Q: What does r²SCAN give for W substituting for Mo in TiMoC [I41md] (1 in 10)?
A: The DOS within ~0.4 eV of EF is 0.609 states/eV per atom.

Task: estimate the GGA-PBEsol result for the (100) surface of Ir3Rh [I4/mmm, No. 139] (film thickness 7.6 Å).
Answer: work function Φ 5.58 eV

Q: What does PBEsol+DMFT give for Ni2RhRu3 [Pm, No. 6]?
A: The maximum PM-phase persistent d-shell moment is 0.188 Bohr magnetons, the largest unscreened (instantaneous) d-shell local moment is 1.593 Bohr magnetons and the quasiparticle mass renormalization is 1.365.

Task: estimate the GGA-PBEsol result for the (010) surface of Cd2S5Zn3 [Cm, No. 8] (film thickness 3.9 Å).
Answer: ionization potential 6.04 eV